Computed values

We ran MACE-MPA-0 (machine-learned potential) on rhombohedral LaCsO2 [R-3m, No. 166] and found that its heat of formation is -2.71 eV per atom.